monoclinic HfO2 (P21/c), S on O's site next to W on Hf's site, charge +1, spin 1/2, on the O site with 4 Hf at a mean 2.20 Å, about C1 symmetry, nucleus: Hf with 6 O at 2.00 to 2.36 Å and 1 S at 2.48 Å, 3.77 Å from the atom with the most spin by DD-PBE0 on HSE06 geometries -> Voronoi spin population of the atom 0.009 electrons